crystal, case, functional, remark, result
bare molybdenum(110), "H2O adsorbed on a full inhibitor layer of 3-hexyne (bound by hexyne → C6H9* + ½ H2; 3.3 per nm²), 1.54 nm² cell", optB88-vdW//r²SCAN+rVV10, r2SCAN+rVV10 missed its lab check on layers' densities and losses, molecular adsorption energy (negative if bound) -0.41 eV
the gas-phase reaction Hf(NiPr2)(OMe)3 → Hf(OMe)3 + NiPr2, -, a collision-limit estimate on ωB97M-V//PBE0-D3(BJ), not checked against measurements, log10 of an upper bound on the high-pressure rate constant in s⁻¹ (200 °C) -19.9; log10 of an upper bound on the high-pressure rate constant in s⁻¹ (300 °C) -12.6; log10 of an upper bound on the high-pressure rate constant in s⁻¹ (400 °C) -7.5
(111)-oriented silicon in which every top surface atom carries one H atom, "etch step (*Si)SiH2(OH) + HCl(g) → *SiH + SiH2Cl(OH)(g) (HCl breaking the last Si-Si back bond), 1.15 nm² cell", r²SCAN+rVV10, -, length of the new Si-H bond in the product 1.49 Å
amorphous InGaZnO4 of low density (5.24 g/cm³), "Ga atom (neighbours O at 1.94, 1.95, 2.00 and 2.00 Å; H at 1.69 Å; nearest metal Zn at 2.91 Å; 1.69 Å from the defect) at an O vacancy holding two H (charge +2; as one H on metal and a hydroxyl; the missing O was bonded to 2 Ga and 1 Zn; nearest metals Ga at 1.9 Å, Ga at 1.9 Å, Zn at 2.6 Å, In at 3.6 Å and Ga at 3.8 Å)", LAK ΔSCF on r²SCAN geometries, "not checked against measurements; a learned potential made the glass; without the cell's charged background, about 0.2 eV higher per unit of positive charge", core-level Ga 2p binding-energy shift (relative to its element's mean in the defect-free film) 0.48 eV
CdZrO3 (4H), stress-free, HSE06 on r²SCAN+rVV10 geometries, not checked against measurements; the 4H hexagonal cell's phonons weren't tested, energy relative to the perovskite phase 261.8 meV per formula unit
amorphous In-Ga-Zn oxide (In:Ga:Zn = 10:1:1), "In atom (bonded to 6 O; 3.70 Å from the defect) at interstitial H (charge -1; as H on metal; nearest metals In at 1.8 Å, In at 2.1 Å, In at 2.8 Å, In at 2.8 Å and In at 2.8 Å)", DFT-r2SCAN, "not checked against measurements; a learned potential made the glass; usually not the lowest form at this charge; without the cell's charged background, about 0.2 eV higher per unit of positive charge; with the core hole its sign may differ", initial-state In 1s binding-energy shift (relative to its element's mean in the defect-free film) -0.05 eV; initial-state In 1s binding-energy shift (relative to the same atom without the defect) 0.02 eV
(101) facet of SiO2 (α-cristobalite) terminated by NH2 at an areal density of 4.9 nm⁻², "band of the rock of NH2 bonded to Si (4 modes per cell) at the reacting site after the step N-H* + HfCl4 → N-HfCl3* + HCl, 1.6 nm² cell", HSE06-D3(BJ), "such values missed their lab check in r2SCAN+rVV10; one of several forms of this termination; the product may have lower forms; less sure, as it couples to atoms that were held", harmonic wavenumber (intensity-weighted mean) 871 cm-1
Ti(CH2)Cl3(ads) → TiCl3(ads) + CH2(ads) on mixed-terminated (N/Ti) TiN(100), -, rev-vdW-DF2, an earlier saddle may be higher, Ti-C distance in the transition state (breaking bond) 3.60 Å; magnitude of the transition state's imaginary frequency (rigid slab) 388 cm-1; net Bader charge on the adsorbate in the transition state -0.50 e; zero-point correction to the forward barrier 0.02 eV
Zn-for-In substitution in the near-interface region of an a-Al2O3/bixbyite In2O3(001) stack, 3.9 Å into the bixbyite In2O3 from interface 1, DFT-HSE06, one site in one model; shallow levels aren't counted, stable charge with the Fermi level at the VBM of bixbyite In2O3 1 e; stable charge with the Fermi level at the CBM of bixbyite In2O3 -1 e
second transition state in the aqueous cleavage of the Si-As bond of Si(OH)3-AsH2 (a cluster model of arsenic-doped silicon) by HF2⁻, "3 further explicit waters, etchant at 1 mol/L, associative path; at this point: Si-As breaks", B3LYP-D4/C-PCM, -, Si-As distance (bond to the leaving group) 3.155 Å; magnitude of the imaginary frequency 69 cm-1
Zr(NMe2)4 adsorbed on amorphous Si3N4 with 4.3 NH2 and 4.3 NH per nm², "coverage 0.86 per nm², intact", r²SCAN+rVV10, "partly dissociated, with a bond stretched by over 18%; one small patch, and a learned potential made the glass; the surface is metastable, as it has a lower form; a bond of the surface opens", net Bader charge on the adsorbate -0.03 e; vacuum level shift on adsorption -0.14 eV
amorphous In-Ga-Zn oxide (In:Ga:Zn = 1:1:4), "In atom (neighbours O at 2.10, 2.13, 2.13, 2.17 and 2.19 Å; nearest metal Ga at 2.98 Å; 2.29 Å from the defect) at an O vacancy (charge +2; the missing O was bonded to 1 In, 1 Ga and 1 Zn; nearest metals In at 2.3 Å, Zn at 2.5 Å, Ga at 2.7 Å, In at 3.4 Å and In at 3.5 Å)", DFT-r2SCAN, "such values missed their lab check, which had only other elements; a learned potential made the glass", quadrupole coupling C_Q of ¹¹⁵In 312 MHz; field-gradient asymmetry η 0.12